First-principles data

r²SCAN gives Zr2RuO6 (space group P21/c) a largest atomic moment of 1.02 μB, a magnetisation of 0.00 T, a size of the spin polarisation at Fermi level of 0.00 % and a lead of parallel spins over the best other order of -34 meV per magnetic atom.